Computed values

Within r2SCAN+SOC, the Ca_{La} defect (next to 12 La) in cubic La7Zr in Fm-3m (1/28 substitution) (remark: doubtful) is found to have an energy of substitution of 0.4 eV. Within GGA-PBEsol, the In_{Si} defect in orthorhombic NiSi in Pmmn (1/16 substitution) is found to have an energy of substitution of 1.7 eV. The Cd_{Mn} defect in monoclinic Li2MnBr5 in Cm (1/4 substitution) was studied in PET-OMat-S (machine-learned potential), where its energy of substitution equals 0.9 eV. Within r2SCAN+rVV10, the In_{Ti} defect in trigonal ZrTi2Te6 in P-31m (1/6 substitution) is found to have an energy of substitution of 2.2 eV. Ag substituting for Zn (4-fold site) in La2ScZn3Ga4 in C222 (1 in 9) was studied in PET-OMAD-S (machine-learned potential), where its energy of substitution equals 0.0 eV. Within MACE-MPA-0 (machine-learned potential), the P_{Sb} defect (6-fold site) in a sheet of Bi2Sb2S3Se3 (1/12 substitution) is found to have an energy of substitution of 0.6 eV. The Al_{Cd} defect (site 3 of 3) in monoclinic Cd3HgZn4S8 in Pm (1/6 substitution) was studied in r2SCAN+D3(BJ)+SOC, where its energy of substitution equals -0.3 eV. Within MACE-MPA-0 (machine-learned potential), the P_{Se} defect (site 2 of 4) in monoclinic Hf2ZrSnSe8 in P2/m (1/16 substitution) (remark: doubtful: it includes the strain energy of another functional's geometry) is found to have an energy of substitution of 1.9 eV. The S_{O} defect (site 1 of 4) in orthorhombic Sc2PbZrO6 in Pmn21 (1/24 substitution) was studied in r²SCAN, where its energy of substitution equals 3.7 eV. Within PET-OMat-S+D3(BJ) (machine-learned potential), the Bi_{Sn} defect (site 2 of 2) in trigonal ZrTiSn2Se8 in P3m1 (1/6 substitution) is found to have an energy of substitution of 1.0 eV. The Al_{B} defect in rhombohedral CaYB2O6 in R-3 (1/8 substitution) was studied in r²SCAN, where its energy of substitution equals -0.2 eV. The W_{Mo} defect (site 3 of 3) in orthorhombic Mo3Rh5 in Amm2 (1/12 substitution) was studied in vdW-DF2 (remark: doubtful: it includes the strain energy of another functional's geometry), where its energy of substitution equals 0.1 eV. Y substituting for La in LaIr in P63/mmc (1 in 16) was studied in r²SCAN, where its energy of substitution equals 0.0 eV. The Al_{Ga} defect in tetragonal MgGa2SnAs4 in I-42m (1/8 substitution) was studied in r2SCAN+D3(BJ) (remark: doubtful: it includes the strain energy of another functional's geometry), where its energy of substitution equals -0.4 eV. The Cr_{Ag} defect in orthorhombic Ag2O3 in Fdd2 (1/12 substitution) was studied in TM (remark: doubtful: it includes the strain energy of another functional's geometry), where its energy of substitution equals -4.5 eV. The Cl_{O} defect (3-fold site) in rhombohedral Mn5O8 in R-3m (1/16 substitution) was studied in r²SCAN (remark: doubtful: the cells may differ in a second way, such as a distortion that only some of them made, so their differences needn't come from the stated change), where its energy of substitution equals 1.0 eV. Li substituting for Al in AgAlTe2 in I-42d (1 in 8) was studied in WC (remark: doubtful: it includes the strain energy of another functional's geometry), where its energy of substitution equals 0.8 eV. Within LDA, the La_{Zr} defect (next to 6 S) in trigonal Hf3Zr2S6Se4 in P3m1 (1/6 substitution) (remark: doubtful: it includes the strain energy of another functional's geometry) is found to have an energy of substitution of 0.8 eV. The Te_{S} defect in epsilon-In2S3 (1/24 substitution) was studied in r²SCAN, where its energy of substitution equals 1.2 eV. Within BEEF-vdW, the Zn_{Cu} defect in monoclinic Cu2SnTe3 in Cm (1/10 substitution) (remark: doubtful: it includes the strain energy of another functional's geometry) is found to have an energy of substitution of -0.3 eV. Within GGA-PBEsol, the Zn_{Al} defect in tetragonal V2Rh9Al in P4/mmm (1/4 substitution) is found to have an energy of substitution of 1.4 eV. The Bi_{Zr} defect in orthorhombic perovskite SrZrO3 in Pnma (1/8 substitution) was studied in HSE (remark: doubtful: it includes the strain energy of another functional's geometry), where its energy of substitution equals 9.1 eV. B substituting for N (site 2 of 4) in NbW4CN4 in P3m1 (1 in 16) was studied in LDA (remark: doubtful: it includes the strain energy of another functional's geometry), where its energy of substitution equals -0.7 eV. Within r²SCAN, the Nb_{Sc} defect in scheelite-type ScVO4 in I41/a (1/8 substitution) is found to have an energy of substitution of 2.6 eV.